First-principles data

r2SCAN gives NiIrCaP2 (space group I-4m2) a ΔEf of -0.85 eV/atom.

MACE-MPA-0 (machine-learned potential) gives Sn2GeSiO8 (space group C2) a ΔEf of -1.93 eV/atom.

HSE06 predicts that a two-dimensional crystal of Mo2SeS3 (remark: doubtful) has a valence band maximum below the vacuum level of 6.39 eV.

r2SCAN gives NiZrSi (space group Imm2) a density of electronic states g(E) within roughly 0.2 eV on either side of the Fermi level of 0.618 states/eV per atom.

Stillinger-Weber (force field) predicts that Cd5SeS2Te2 (space group Cm) has an atomic volume of 28.8 Å^3/atom.

HSE06 predicts that the (110) facet of Ag4CoSc5 (space group P4/mmm) (d_slab = 6.9 Å) (remark: doubtful: it includes the strain energy of another functional's geometry) has a surface formation energy of 1.32 J/m^2.

PBEsol predicts that a (001) film of LaCoGe2 (about 8 Å thick, with Ni for the outermost Co) has a calculated energy gap of 0.00 eV.

HSE06 gives a neutral C vacancy in Hf4CN3 (space group C2/m) (48-atom cell) a density of electronic states g(E) within roughly 0.4 eV on either side of the Fermi level of 0.239 states/eV per atom.

r²SCAN+rVV10 gives Mn substituting for Cr in RbCdCrCl6 (space group P312) (1 in 6) a ΔE_sub of 0.72 eV.

r2SCAN predicts that Na substituting for La in LaCuO3 (space group R-3c) (1 in 8) has a ΔE_sub of 7.50 eV.

LDA predicts that a silver atom occupying a palladium lattice site in PdNaKSe2 (space group Cmc2_1) (1/6 substitution) has a total magnetization of the cell of 0.943 μ_B and a maximum local spin moment of 0.159 μ_B.

TASK predicts that Fe substituting for Hf in 1T-HfS2 (space group P-3m1) (1 in 9) has a total magnetization of the cell of 4.072 μ_B and a maximum local spin moment of 3.686 μ_B.

PBEsol predicts that the (11-20) facet of Pd2PtTe3Se3 (space group P3m1) (d_slab = 7.8 Å) has a density of electronic states g(E) within roughly 0.2 eV on either side of the Fermi level of 0.455 states/eV per atom.

HSE03 gives La2MgSr8Ba (space group Imm2) a density of electronic states g(E) within roughly 0.4 eV on either side of the Fermi level of 1.409 states/eV per atom.

r2SCAN predicts that B2NP (space group P-4m2) has a hole conductivity effective mass (directional harmonic mean) of 0.308 m_0.

PBEsol gives FeMn3B4 (space group Pm) a bulk elastic modulus of 291 GPa.

HSE06 gives the (001) facet of Sc5CN4 (space group I4/m) (d_slab = 4.5 Å) a calculated energy gap of 0.00 eV.

MS1 gives Ga2IrRuSr (space group I-4m2) a calculated energy gap of 0.00 eV.

HSE06 predicts that Sn4AgAuPd2 (space group P-3m1) (remark: doubtful: it includes the strain energy of another functional's geometry) has a ΔEf of -0.34 eV/atom.

LDA gives a lead atom occupying a tantalum lattice site (site 2 of 2) in 6R-TaSe2 (1/8 substitution) (remark: doubtful: it includes the strain energy of another functional's geometry) a ΔE_sub of 4.00 eV.

BEEF-vdW gives the (110) facet of ZnRhIrSi (space group F-43m) (d_slab = 4.2 Å) (remark: doubtful) a density of electronic states g(E) within roughly 0.2 eV on either side of the Fermi level of 0.569 states/eV per atom.

PBEsol gives the (0001) facet of Mo6V (space group R-3m) (d_slab = 18.8 Å) a surface formation energy of 3.36 J/m^2.

PBEsol gives Ca4Sr4SiGe3 (space group I4mm) a G_VRH of 19.90 GPa, a Hill Young's modulus EH of 49.84 GPa, a maximum phonon frequency at Γ (simulation cell) of 248.2 cm-1, a formation energy referenced to the P4/nmm phases of SrCaGe and SrCaSi of 0.116 meV per atom, a ν_VRH of 0.253 and a polycrystalline P-wave velocity of 4.185 km s⁻¹.

PET-OMat-S (machine-learned potential) predicts that Cu2Cr4CN (space group Pmm2) has a ΘD (elastic) of 406.8 K.

HSE06 gives Al3In2As4Sb (space group Imm2) an atomic volume of 26.2 Å^3/atom.

r²SCAN+SOC predicts that the (11-20) facet of CuSr (space group R-3m) (d_slab = 4.3 Å) (remark: doubtful: it includes the strain energy of another functional's geometry) has a surface formation energy of 0.67 J/m^2.

r2SCAN predicts that In8P2As3Sb3 (space group Cm) has an a of 7.621 Å, a lattice parameter b of 4.400 Å and a length of lattice vector c of 28.96 Å.

r2SCAN predicts that the (101) surface of Ti3RhPt2 (space group P4/mmm) (10.9 Å film) has a surface formation energy of 2.25 J/m^2.

HSE06 predicts that the (100) facet of Ga3In2As3Sb2 (space group Imm2) (d_slab = 6.3 Å) has a calculated direct band gap of 0.957 eV.

vdW-DF2 gives WTaS2Te2 (space group P-6m2) a density of electronic states g(E) within roughly 0.4 eV on either side of the Fermi level of 0.673 states/eV per atom.

WC gives a platinum atom occupying a palladium lattice site (site 2 of 5) in In3Pd12Hf (space group P4/mmm) (1/24 substitution) a density of electronic states g(E) within roughly 0.4 eV on either side of the Fermi level of 0.637 states/eV per atom.

HSE06 gives a neutral hydrogen interstitial in Cu3TiS4 (space group P-43m) (supercell of 32 atoms) a density of electronic states g(E) within roughly 0.4 eV on either side of the Fermi level of 0.517 states/eV per atom.